Bi3SbSe6 in No. 11 by r²SCAN+rVV10 → enthalpy of formation -0.39 eV per atom
CdCu2O4 in No. 141 by r²SCAN+U → mean atomic volume 12.2 Å³/atom